Computed values

Q: What does LAK give for ordered Sn₀.₂₅Ge₀.₅Si₀.₂₅Se₂ (space group P2) (remark: doubtful)?
A: The reciprocal of the direction-averaged inverse hole effective mass is 0.586 m_e.

Task: estimate the r²SCAN result for B₃AlNAsP₂ (space group Pm).
Answer: reciprocal of the direction-averaged inverse hole effective mass 0.323 m_e, shear modulus (VRH average) 127.4 GPa, aggregate Young's modulus Y (VRH) 300.4 GPa, alloy formation enthalpy from the Amm2 parent compounds B₃AlNP₃ and B₃AlNAs₃ 23.30 meV/atom, Hill-averaged Poisson ratio 0.179 and polycrystalline P-wave velocity 9.551 km s⁻¹

Q: What does r²SCAN give for CdLiPSe₄ (space group I-4)?
A: The reciprocal of the direction-averaged inverse hole effective mass is 0.824 m_e.

Q: What does GGA-PBEsol give for La3ScAl4O12 (space group Im-3m) (remark: doubtful)?
A: The reciprocal of the direction-averaged inverse hole effective mass is 0.821 m_e.

Task: estimate the GGA-PBEsol result for CuScCaSe₃ (space group P2₁/m) (remark: doubtful: the gap is so narrow that the bands may be inverted).
Answer: reciprocal of the direction-averaged inverse hole effective mass 0.545 m_e

Task: estimate the BEEF-vdW result for TlO₃Br (space group R3m).
Answer: reciprocal of the direction-averaged inverse hole effective mass 5.568 m_e

Task: estimate the LDA result for TaCs₃S₂Se₂ (space group Fmm2).
Answer: reciprocal of the direction-averaged inverse hole effective mass 1.742 m_e

Q: What does r²SCAN give for ordered Ag₂Al₀.₅Ga₀.₅BS₄ (space group C2)?
A: The reciprocal of the direction-averaged inverse hole effective mass is 0.904 m_e and the alloy formation enthalpy from the I-4 parent compounds Ag₂GaBS₄ and Ag₂AlBS₄ is -0.031 meV/atom.

Task: estimate the TASK result for LiBa2Sr2Bi3O12 (space group Fmmm) (remark: doubtful).
Answer: reciprocal of the direction-averaged inverse hole effective mass 1.288 m_e

Q: What does SOGGA give for InCuS₂ (space group Pnma) (remark: doubtful)?
A: The reciprocal of the direction-averaged inverse hole effective mass is 0.791 m_e.
As measured, InCuS2 (roquesite, I-42d) has a hole mass of 1.3 m_e (Hall effect).

Task: estimate the rev-vdW-DF2 result for GeBi₂Se₄ (space group R3m).
Answer: reciprocal of the direction-averaged inverse hole effective mass 0.382 m_e

Task: estimate the LDA result for a sheet of Sn4Ge4Se5Te3 (space group Pm) (1 layer) (remark: doubtful: the cells may differ in a second way, such as a distortion that only some of them made, so their differences needn't come from the stated change).
Answer: reciprocal of the direction-averaged inverse hole effective mass 0.193 m_e